Calculated properties

formation of the BrF⁺/F⁻ ion pair in electron collisions with free BrF$_{2}$ molecules
functional: ωB97M-V//ωB97X-D3(BJ)
remark: not checked against measurements
0 K thermochemical threshold energy: 9.52 eV

N_O defect in a-Ga-Zn-O (Ga/Zn = 5/1), in place of an O atom that had three Ga nearest neighbors at 1.83, 1.86 and 1.93 Å
functional: DD-PBE0
remark: a learned potential made the glass; not checked against measurements, and a related check on crystals missed; a single hole may be bound too weakly; one site in one model; includes a lasting rearrangement of the glass
effective correlation energy U: 0.45 eV

Ni(CH$_{2}$CHCH$_{2}$)$_{2}$ + N$_{2}$H$_{4}$ → Ni(CH$_{2}$CHCH$_{2}$)(NH$_{2}$NH) + CH$_{3}$CHCH$_{2}$ (gas-phase protonolysis)
functional: ωB97X-D3(BJ)
entropy of reaction at 298 K and 1 bar: 22.1 J/(mol K)
ΔZPE of reaction: -0.8 kJ mol⁻¹

amorphous In-Ga-Zn-O (In:Ga:Zn = 3:1:2), In atom (bonded to 6 O; 3.08 Å from the defect) at interstitial H (charge -1; as H on metal; nearest metals In at 1.8 Å, Ga at 2.2 Å, Zn at 2.3 Å, In at 3.1 Å and In at 3.3 Å)
functional: HSE06 on r²SCAN geometries
remark: such values missed their lab check, which had only other elements; a learned potential made the glass; usually not the lowest form at this charge; the sign means little, as η is near 1
C_Q (e²qQ/h) of ¹¹⁵In: 319 MHz

atomic Al adsorbed on Al/Rh-terminated RhAl(110)
functional: optB88-vdW//rev-vdW-DF2
remark: the same calculation in rev-vdW-DF2 missed its lab check
ΔE$_{form}$ vs. Al(s): -0.64 eV

a-In-Zn-O (In:Zn = 1:5) containing an Cl_i defect, at a site where it rests at charge -1 as a chloride ion, with Cl bonded to Zn at 2.45 Å, Zn at 2.46 Å, Zn at 2.51 Å, In at 2.73 Å, Fermi level at the conduction band minimum, against ½Cl2
functional: HISS
remark: a learned potential made the glass; not checked against measurements; one site in one model
ΔE$_{f}$ (charge -1): -1.29 eV

VO$_{3}$ (No. 12)
functional: rev-vdW-DF2
remark: has imaginary modes; open d shells are described poorly without a U; only collinear orders in a small cell were searched
M$_{tot}$ per f.u.: 0.49 μB
max. atomic moment: 0.96 μB

reaction CO* → C* + O* on Ni/Si-terminated NiSi(111) precovered with 13.0 Si per nm², in-plane cell area 1.16 nm²
functional: optB88-vdW//rev-vdW-DF2
remark: the same calculation in rev-vdW-DF2 missed its lab check on clean surfaces' barriers; the surface itself rearranges; the clean surface was searched harder than the layer
TS energy shift, covered minus clean surface, gas-referenced: 0.25 eV

an extra Sn atom in amorphous sp²-bonded BN, charge +1, mean over cells
functional: r²SCAN+rVV10 on r²SCAN geometries
remark: not checked against measurements; the glass is a bond-switching model; a lower path may be missing; may be too low, as a lower state was found; charge or spin leaves the guest in some cells
ΔE‡ for 10 Å migration from the lowest-energy site: 3.38 eV

TaC (No. 225), oxygen at an interstitial site, 1 bar O$_{2}$ atmosphere, in the absence of compound formation
functional: PBEsol on rescaled r²SCAN geometries
remark: not checked against measurements
log₁₀ c$_{eq}$ (dissolved O atoms per host atom, T = 100 °C): -33.9
log₁₀ c$_{eq}$ (dissolved O atoms per host atom, T = 400 °C): -20.8
log₁₀ c$_{eq}$ (dissolved O atoms per host atom, T = 800 °C): -14.6

fluorinated anatase TiO2(101), with 10.3 F per nm², ligand transfer F* + SiCl4 → Cl* + SiFCl3, which hands Cl to a top Ti atom (originally bonded to 4 O and 2 F), 1.16 nm² cell
functional: rev-vdW-DF2//r²SCAN+rVV10
remark: r2SCAN+rVV10 missed its lab check on barriers
barrier height measured from the adsorbed state: 1.36 eV
E$_{TS}$ relative to the separated reactants: 1.08 eV
reverse barrier height referenced to the adsorbed products: 1.63 eV
max_(i<j) (E$_{j}$ − E$_{i}$) along the reaction path, including desorption: 1.36 eV

amorphous Ga2O3, O atom (bonded to 3 Ga at 1.85 to 1.98 Å) (the lower in coupling of 2 such), defect-free, quenched sample 4
functional: r²SCAN
remark: such values missed their lab check; a learned potential made the glass
nuclear quadrupole coupling constant C_Q of ¹⁷O: 5.29 MHz
η$_{Q}$: 0.10

amorphous Al$_{2}$O$_{3}$ with 7.2 OH per 100 Å² of surface, reaction [C2H3O2]* + MoCp2H2 → H* + [C2H3O2]MoH(C5H5)2* (MoCp2H2 = bis(cyclopentadienyl)dihydridomolybdenum) at a full inhibitor layer of acetic acid (bound by AcOH + OH* → C2H3O2* + H2O; 5.4 per nm²), 1.11 nm² surface unit cell, gas-phase pressure of 10 Pa
functional: transition-state theory on optB88-vdW//r²SCAN+rVV10
remark: not checked against measurements; a higher saddle may lie on the way; an unconfirmed saddle; one patch of a glass that a learned potential made; other bonds change too; the product can fall back, so it assumes a further step that takes 1 s; the reference layer relaxed to a lower form; the slab has a lower form; with estimated vibrations
log10(r$_{net}$ / s⁻¹) per site at 150 °C, competing reactions neglected: -30.6
log10(r$_{net}$ / s⁻¹) per site at 250 °C, competing reactions neglected: -25.0
log10(r$_{net}$ / s⁻¹) per site at 350 °C, competing reactions neglected: -22.6

gas-phase reaction [CuCl]2 → 2 CuCl
functional: a collision-limit estimate on ωB97M(2)//PBE0-D3(BJ)
remark: not checked against measurements
log10 of the upper-bound first-order rate constant (s⁻¹) in the high-pressure limit at 200 °C: -8.1
log10 of the upper-bound first-order rate constant (s⁻¹) in the high-pressure limit at 300 °C: -3.8
log10 of the upper-bound first-order rate constant (s⁻¹) in the high-pressure limit at 400 °C: -0.8

gaseous Si(OEt), name: ethoxosilicon
functional: ωB97M-V//ωB97X-D3(BJ)
Si 3p character of the orbital vacated on vertical ionization: 91 %
O 2p character of the orbital vacated on vertical ionization: 4 %
rms radius of the orbital vacated by ionization without geometry relaxation: 1.7 Å

the reaction MoOCl3* → MoCl3* + O* on Si-terminated Mo3Si(110)
functional: harmonic transition-state theory on RPBE//rev-vdW-DF2
remark: the barrier may be too low, as DFT didn't follow the whole path
base-10 logarithm of the forward reaction rate constant in s⁻¹ at 200 °C: 9.2
base-10 logarithm of the forward reaction rate constant in s⁻¹ at 300 °C: 10.0
base-10 logarithm of the forward reaction rate constant in s⁻¹ at 400 °C: 10.5
log10 of the reverse rate constant in s⁻¹ at 300 °C, per site at unit coverages: 6.5
base-10 logarithm of the reactive sticking coefficient at 300 °C: -0.3